{"compound": "ZrIn₂Sb", "space_group": "P4mm", "method": "r2SCAN meta-GGA", "n(Zr 4d) per atom summed over filled states": 3.2, "barycentre of the filled part of the Zr 4d band referenced to the Fermi energy [eV]": -1.95, "n(In 5s) per atom summed over filled states": 1.2, "barycentre of the filled part of the In 5s band referenced to the Fermi energy [eV]": -5.24, "n(In 5p) per atom summed over filled states": 1.9, "barycentre of the filled part of the In 5p band referenced to the Fermi energy [eV]": -3.74}
{"compound": "Tl2PbThS4", "space_group": "P2/m", "method": "r²SCAN+rVV10", "n-type DOS effective mass [m_0]": 0.52, "N_c at 300 K [cm^-3]": 9.4e+18, "energy of the next conduction band above the lowest one [eV]": 0.02, "effective mass of holes [m_0]": 0.38, "hole DOS mass m_dh [m_0]": 0.55, "effective density of states for holes at T = 300 K [cm^-3]": 1e+19}
{"compound": "Li₄FePtO₆", "space_group": "C2", "method": "r²SCAN+U", "V/N [A^3/atom]": 8.9}
{"compound": "Ca₂MnTcN₄", "space_group": "Pmmn", "method": "r2SCAN meta-GGA", "electron effective mass [m_0]": 0.85}
{"compound": "SrCaSn2Te4", "space_group": "P2/m", "method": "r²SCAN+rVV10", "hull distance [meV per atom]": 61, "crystal binding energy relative to isolated atoms [eV/atom]": 3.71, "density [g/cm³]": 5.41, "formation energy E_f calculated with spin–orbit coupling (SOC) [eV/atom]": -1.060}
{"compound": "SrMgPdZn₂", "space_group": "Imm2", "method": "r2SCAN meta-GGA", "C44 [GPa]": 28.2, "C55 [GPa]": 25.8, "C66 [GPa]": 21.2}
{"compound": "Cu2(CH4N2S)(CN)2", "space_group": "P21", "method": "r²SCAN shifted to the HSE06 gap", "RI (long-wavelength limit)": 1.93, "electronic part of the relative permittivity (ε_el)": 3.72, "n at 589 nm": 2.00, "long-wavelength Δn": 0.276, "birefringence at 589 nm": 0.310, "Abbe no.": 18}
{"compound": "YRhZn₁₁", "space_group": "C2/m", "method": "r2SCAN meta-GGA", "wavelength of the dip in reflectivity [nm]": 430, "R_min at the reflectivity dip [%]": 54}
{"compound": "LaVNiP₂", "space_group": "I4̄m2", "method": "r2SCAN meta-GGA", "Im ε_inter at ħω = 0.5 eV": 26, "Im ε_inter at ħω = 0.75 eV": 21, "Im ε_inter at ħω = 1 eV": 24, "Im ε_inter at ħω = 1.25 eV": 23, "Im ε_inter at ħω = 1.5 eV": 21, "Im ε_inter at ħω = 2 eV": 17}
{"compound": "Zr₃IrPtAuZn₃", "space_group": "P6̄", "method": "r2SCAN meta-GGA", "plasma frequency [eV]": 3.33, "r.m.s. Fermi speed [×10⁵ m/s]": 4.06, "electrical resistivity times electron MFP [×10⁻¹⁶ Ω m²]": 19.4, "minimum plasma frequency [eV]": 2.48, "maximum plasma frequency [eV]": 4.58, "electrical resistivity times electron mean free path (ρ·λ) for transport along the best axis [×10⁻¹⁶ Ω m²]": 11.1}
{"compound": "C₁₄H₁₅NO₅", "space_group": "P1", "method": "r²SCAN+rVV10", "calculated minimum direct energy gap [eV]": 2.98}
{"compound": "Ba2Sr3Al6", "space_group": "P-6m2", "method": "r2SCAN meta-GGA", "μ_0M [T]": 0.006, "spin polarization at E_F [%]": -12}